First-principles data

Ge₆As₅P, two-dimensional structure; DFT (PBE); avg. NN distance r_NN: 2.453 Å; vertical distance between the top and bottom atoms: 5.102 Å; cell parameter a: 3.791 Å; cell length b: 22.11 Å; avg. distance from P to its 3 NNs: 2.392 Å; avg. distance from As to its 3 NNs: 2.486 Å
orthorhombic lutetium chromite(100) surface, slab thickness = 5.5 Å; DFT (PBEsol) (remark: not the ground state); avg. NN distance r_NN: 1.936 Å; slab thickness between the outermost nuclei: 4.584 Å; shortest interatomic contact: 1.869 Å
HfZrO4 [I41/a], (110) surface, 7.2 Å film; DFT (PBE); avg. NN distance r_NN: 2.020 Å; slab thickness between the outermost nuclei: 5.687 Å; shortest interatomic contact: 2.002 Å
monoclinic ordered W₀.₅Mo₀.₅GeSi(100) surface [C2/m, No. 12], slab thickness = 12.0 Å; DFT (PBEsol); avg. NN distance r_NN: 2.591 Å; slab thickness between the outermost nuclei: 10.80 Å; shortest interatomic contact: 2.503 Å
ordered Sc₀.₅In₀.₅N, (010)-cut slab, ~8 Å slab cut parallel to {110} of the cubic parent structure, with Al occupying the outermost Sc sites; DFT (PBEsol); avg. NN distance r_NN: 2.107 Å; vertical distance between the top and bottom atoms: 6.567 Å; distance from a substituted site to the nearest host atom in the film: 1.954 Å
chalcopyrite CuInS2 [I-42d], (110) surface, 3.9 Å film; DFT (PBE); avg. NN distance r_NN: 2.322 Å; slab thickness between the outermost nuclei: 2.512 Å; shortest interatomic contact: 2.223 Å
galena (lead sulfide) [Fm3̄m, No. 225], (110) surface plane, slab thickness = 6.4 Å; DFT (PBE); avg. NN distance r_NN: 2.914 Å; slab thickness between the outermost nuclei: 3.997 Å; shortest interatomic contact: 2.914 Å
monoclinic Pb₃Se₂Te(010) surface [P2₁/m, No. 11], slab thickness = 4.4 Å; DFT (PBEsol); avg. NN distance r_NN: 2.852 Å; slab thickness between the outermost nuclei: 2.483 Å; shortest interatomic contact: 2.818 Å